Computed values

compound	symmetry	system	functional	remark	specific surface energy [J m-2]	observed
ZnSiBi<sub>2</sub>	R3m, no. 160	(11-20) surface, slab thickness = 9.0 Å	DFT-PBE	-	0.30	-
Cd<sub>2</sub>AsCl	P3m1, no. 156	(11-20) surface, slab thickness = 6.8 Å	DFT-PBE	-	0.14	-
NiZnGaBi	P3m1, no. 156	(11-20) surface, slab thickness = 4.1 Å	RPBE	doubtful: it includes the strain energy of another functional's geometry	0.60	-
SnGeTe2	P4/mmm	(110) surface, 12.2 Å film	MACE-MPA-0 (machine-learned potential)	-	0.09	-
TaN	P-62m	(10-10) surface, 16.6 Å film	PET-OMat-S (machine-learned potential)	-	2.12	-
B2 VMn	-	(110) surface, slab thickness = 6.1 Å	DFT (LDA)	doubtful	3.74	-
GeSiO<sub>4</sub>	Pmn2<sub>1</sub>, no. 31	(100) surface, slab thickness = 8.3 Å	DFT-PBEsol	-	2.26	-
SrPd<sub>2</sub>Ge<sub>2</sub>	I4/mmm, no. 139	(100) surface, slab thickness = 6.5 Å	optB88-vdW	doubtful: it includes the strain energy of another functional's geometry	1.01	-
ScAg<sub>2</sub>	I4/mmm, no. 139	(001) surface, slab thickness = 17.9 Å	optB88-vdW	-	1.56	-
thorite (thorium silicate)	-	(110) surface, slab thickness = 7.6 Å	DFT-PBEsol	-	1.16	-
CuPt-ordered InAlP<sub>2</sub>	R3m, no. 160	(11-20) surface, slab thickness = 8.0 Å	AM05	doubtful: it includes the strain energy of another functional's geometry	0.69	-
MgCd<sub>2</sub>Zn<sub>2</sub>Te<sub>5</sub>	Imm2, no. 44	(010) surface, slab thickness = 6.7 Å	PBE+D3	doubtful: it includes the strain energy of another functional's geometry	0.47	-
AgFeAs	P4/nmm	(001) surface, 12.2 Å film	DFT (LDA)	doubtful	1.01	-
TiCoSi<sub>4</sub>	Amm2, no. 38	(010) surface, slab thickness = 5.2 Å	DFT-r2SCAN	doubtful: the cell's symmetry or starting geometry may have kept it from a lower structure	1.42	-
α-vanadium(V) oxide	Pmmn, no. 59	(010) surface, slab thickness = 17.5 Å	revTPSS	doubtful: it includes the strain energy of another functional's geometry	0.62	-
FeCo<sub>2</sub>Zn	P4/mmm, no. 123	(110) surface, slab thickness = 8.1 Å	DFT-PBE	-	1.97	-
BaCdSbF	P4/nmm, no. 129	(100) surface, slab thickness = 9.1 Å	RPBE	doubtful: it includes the strain energy of another functional's geometry	0.38	-
Pd	Fm-3m	(001) surface, 15.5 Å film	PET-OMAD-S (machine-learned potential)	-	1.77	Pd (fcc, Fm-3m): mean surface energy 2.1 J/m²
Ti<sub>2</sub>CN	R-3m, no. 166	(11-20) surface, slab thickness = 9.0 Å	DFT-PBE	doubtful: it includes the strain energy of another functional's geometry	3.16	-
TaTiC<sub>2</sub>	P4/mmm, no. 123	(110) surface, slab thickness = 4.4 Å	DFT-PBEsol	doubtful: it includes the strain energy of another functional's geometry	2.09	-
TiMoN<sub>2</sub>	P-3m1, no. 164	(10-10) surface, slab thickness = 4.9 Å	DFT (LDA)	doubtful: it includes the strain energy of another functional's geometry	2.48	-
CoNi<sub>2</sub>Si<sub>6</sub>	I4/mmm, no. 139	(100) surface, slab thickness = 7.6 Å	PET-OMat-S (machine-learned potential)	-	1.38	-
fcc nickel	-	(111) surface, slab thickness = 10.0 Å	DFT-PBE	doubtful: it includes the strain energy of another functional's geometry	1.92	Ni (Fm-3m): mean surface energy 2.3 J/m²
zinc-blende gallium nitride	F-43m, no. 216	(110) surface, slab thickness = 9.5 Å	DFT (LDA)	-	2.18	-